DFT results

rhombohedral LuAlB$_2$O$_6$ [R-3] was studied in DFT (r2SCAN), where its elastic stiffness constant C$_{33}$ equals 244.6 GPa, its elastic stiffness constant C$_{44}$ equals 86.20 GPa, its ν$_H$ equals 0.280, its polycrystalline longitudinal sound velocity equals 7.592 km/s, its S-wave velocity of the polycrystalline material equals 4.195 km/s and its Debye characteristic temperature from elastic data equals 657.0 K.
tetragonal Sc$_4$RuAg$_3$ [P4/mmm] was studied in DFT-PBEsol, where its elastic stiffness constant C$_{33}$ equals 124.0 GPa, its elastic stiffness constant C$_{44}$ equals 48.34 GPa, its ν$_H$ equals 0.331, its polycrystalline longitudinal sound velocity equals 4.780 km/s, its S-wave velocity of the polycrystalline material equals 2.403 km/s and its Debye characteristic temperature from elastic data equals 303.6 K.
Within DFT-PBEsol, trigonal sodium hexafluorotitanate [P-31m] (in the unit cell of Ag$_2$TiF$_6$) is found to have an elastic stiffness constant C$_{33}$ of 55.35 GPa, an elastic stiffness constant C$_{44}$ of 16.08 GPa, a ν$_H$ of 0.228, a polycrystalline longitudinal sound velocity of 4.079 km/s, a S-wave velocity of the polycrystalline material of 2.422 km/s and a Debye characteristic temperature from elastic data of 329.4 K.
tetragonal silver indium selenide [P4$_2$/m] was studied in hybrid DFT (HSE06), where its elastic stiffness constant C$_{33}$ equals 36.19 GPa, its elastic stiffness constant C$_{44}$ equals 1.09 GPa and its ν$_H$ equals 0.242.
Within DFT (r2SCAN), tetragonal Mg$_2$Pt$_9$Ru [P4/mmm] is found to have an elastic stiffness constant C$_{33}$ of 320.4 GPa, an elastic stiffness constant C$_{44}$ of 110.7 GPa, a ν$_H$ of 0.320, a polycrystalline longitudinal sound velocity of 4.494 km/s, a S-wave velocity of the polycrystalline material of 2.312 km/s and a Debye characteristic temperature from elastic data of 312.1 K.
tetragonal Rb$_5$CuO$_2$Te [P4/mmm] was studied in DFT-PBEsol, where its elastic stiffness constant C$_{33}$ equals 45.10 GPa, its elastic stiffness constant C$_{44}$ equals 6.08 GPa, its ν$_H$ equals 0.314, its polycrystalline longitudinal sound velocity equals 3.042 km/s, its S-wave velocity of the polycrystalline material equals 1.583 km/s and its Debye characteristic temperature from elastic data equals 166.0 K.
Within DFT (r2SCAN), HfRh4In2Si [P4/mmm] is found to have an elastic stiffness constant C$_{33}$ of 262.3 GPa, an elastic stiffness constant C$_{44}$ of 58.80 GPa, a ν$_H$ of 0.371, a polycrystalline longitudinal sound velocity of 4.888 km/s, a S-wave velocity of the polycrystalline material of 2.216 km/s and a Debye characteristic temperature from elastic data of 297.5 K.
Within DFT-PBEsol, hexagonal LaAgGa [P6$_3$/mmc] is found to have an elastic stiffness constant C$_{33}$ of 48.58 GPa, an elastic stiffness constant C$_{44}$ of 26.92 GPa, a ν$_H$ of 0.303, a polycrystalline longitudinal sound velocity of 3.556 km/s, a S-wave velocity of the polycrystalline material of 1.889 km/s and a Debye characteristic temperature from elastic data of 221.7 K.
rhombohedral MgY$_2$Te$_4$ [R-3m] was studied in rev-vdW-DF2, where its elastic stiffness constant C$_{33}$ equals 46.05 GPa, its elastic stiffness constant C$_{44}$ equals 13.07 GPa, its ν$_H$ equals 0.247 and its direction-averaged hole mass m$_h$ (harmonic mean) equals 0.615 m_e.
rhombohedral Sr$_2$SeI$_2$ [R-3m] was studied in HSE06+D3, where its elastic stiffness constant C$_{33}$ equals 15.85 GPa, its elastic stiffness constant C$_{44}$ equals 4.13 GPa and its ν$_H$ equals 0.264.
tetragonal Ag$_3$TlGa$_2$Se$_6$ [I-4] was studied in DFT (r2SCAN), where its elastic stiffness constant C$_{33}$ equals 62.37 GPa, its elastic stiffness constant C$_{44}$ equals 19.52 GPa, its ν$_H$ equals 0.369, its polycrystalline longitudinal sound velocity equals 3.497 km/s, its S-wave velocity of the polycrystalline material equals 1.593 km/s and its Debye characteristic temperature from elastic data equals 179.8 K.
Within hybrid DFT (HSE06), hexagonal Lu$_4$InGaN$_2$ [P-6m2] (in the unit cell of Y$_4$InGaN$_2$) is found to have an elastic stiffness constant C$_{33}$ of 149.8 GPa, an elastic stiffness constant C$_{44}$ of 55.31 GPa, a ν$_H$ of 0.189, a polycrystalline longitudinal sound velocity of 4.023 km/s, a S-wave velocity of the polycrystalline material of 2.492 km/s and a Debye characteristic temperature from elastic data of 299.1 K.
Within DFT-PBEsol, Ti2AlO [P63/mmc] is found to have an elastic stiffness constant C$_{33}$ of 285.6 GPa, an elastic stiffness constant C$_{44}$ of 109.5 GPa, a ν$_H$ of 0.258, a polycrystalline longitudinal sound velocity of 7.997 km/s, a S-wave velocity of the polycrystalline material of 4.569 km/s and a Debye characteristic temperature from elastic data of 648.8 K.
Within DFT-PBEsol, tetragonal germanium disulfide [I-42d] is found to have an elastic stiffness constant C$_{33}$ of 41.09 GPa, an elastic stiffness constant C$_{44}$ of 25.50 GPa, a ν$_H$ of 0.230, a polycrystalline longitudinal sound velocity of 3.538 km/s, a S-wave velocity of the polycrystalline material of 2.095 km/s and a Debye characteristic temperature from elastic data of 241.6 K. When GeS2 (amorphous) is measured, the Debye temperature is 170 K (low-temperature limit).
Within DFT (r2SCAN), tetragonal Ti$_3$Fe$_2$Ag [P4/mmm] is found to have an elastic stiffness constant C$_{33}$ of 206.5 GPa, an elastic stiffness constant C$_{44}$ of 73.62 GPa, a ν$_H$ of 0.304, a polycrystalline longitudinal sound velocity of 5.985 km/s, a S-wave velocity of the polycrystalline material of 3.174 km/s and a Debye characteristic temperature from elastic data of 436.1 K.
Mg3TaAu4 [P4/mmm] was studied in DFT-PBEsol, where its elastic stiffness constant C$_{33}$ equals 130.0 GPa, its elastic stiffness constant C$_{44}$ equals 76.69 GPa, its ν$_H$ equals 0.334, its polycrystalline longitudinal sound velocity equals 3.683 km/s, its S-wave velocity of the polycrystalline material equals 1.839 km/s and its Debye characteristic temperature from elastic data equals 238.3 K.